compound, space group, system, method, result
zirconium titanate (ZrTiO₄), P4̄m2, at the lattice parameters of GeTiO₄, PBEsol, nearest-neighbor distance averaged over all atoms 1.928 angstrom; mean Zr-site bond distance (CN = 4) 1.968 angstrom
Ge2 Si1, C2/m, +1% biaxial (001) strain at constant perpendicular cell length, PBEsol, nearest-neighbor distance averaged over all atoms 2.405 angstrom; minimum distance from Si to its nearest neighbors 2.368 angstrom; first-shell Si bond distance (max.) 2.430 angstrom
ScCo4Al8, I4/mmm, "+1.6% biaxial strain in the (110) plane, other dimensions held", PBEsol, nearest-neighbor distance averaged over all atoms 2.523 angstrom; minimum distance from Sc to its nearest neighbors 2.811 angstrom; first-shell Sc bond distance (max.) 3.266 angstrom
Co7 Mo3 Nb3, R3m, "uniaxial [0001] strain of +2%, laterally clamped", LDA, nearest-neighbor distance averaged over all atoms 2.463 angstrom; minimum distance from Mo to its nearest neighbors 2.455 angstrom; first-shell Mo bond distance (max.) 3.005 angstrom
O6 Pb2 Sn1 Ti1, P4mm, "uniaxial [110] strain of +2%, laterally clamped", rVV10, nearest-neighbor distance averaged over all atoms 2.077 angstrom; minimum distance from Sn to its nearest neighbors 1.973 angstrom; first-shell Sn bond distance (max.) 2.094 angstrom
Mo3 S8 V1, P6̄m2, at the lattice parameters of TaMo₃S₈, rev-vdW-DF2, nearest-neighbor distance averaged over all atoms 2.406 angstrom; mean V-site bond distance (CN = 6) 2.366 angstrom
Ga1 Li1 S1 Te1, Pm, at the lattice parameters of InGaSTe, PBE, nearest-neighbor distance averaged over all atoms 2.480 angstrom; mean Li-site bond distance (CN = 4) 2.773 angstrom
Co2 Zr1, Fd3̄m, +1.5% biaxial (001) strain at constant perpendicular cell length, PBEsol, nearest-neighbor distance averaged over all atoms 2.560 angstrom; minimum distance from Zr to its nearest neighbors 2.830 angstrom; first-shell Zr bond distance (max.) 2.978 angstrom
SnGe4, I-4m2, +0.75% shear strain between [100] and [001], PBE, nearest-neighbor distance averaged over all atoms 2.560 angstrom; minimum distance from Ge to its nearest neighbors 2.522 angstrom; first-shell Ge bond distance (max.) 2.656 angstrom
S1 Se1 Ti1, -, "2D sheet, at the lattice parameters of ZrSSe", PBEsol, nearest-neighbor distance averaged over all atoms 2.500 angstrom; thickness d from the bottommost to the topmost atom 2.719 angstrom; mean Ti-site bond distance (CN = 6) 2.529 angstrom
Se1 Sn2 Te1, P4/mmm, +2.25% biaxial (100) strain at constant perpendicular cell length, r2SCAN, nearest-neighbor distance averaged over all atoms 3.136 angstrom; minimum distance from Sn to its nearest neighbors 3.136 angstrom; first-shell Sn bond distance (max.) 3.178 angstrom
B2 WMo, -, +1.5% biaxial (001) strain at constant perpendicular cell length, PBE, nearest-neighbor distance averaged over all atoms 2.772 angstrom; minimum distance from W to its nearest neighbors 2.772 angstrom; first-shell W bond distance (max.) 2.772 angstrom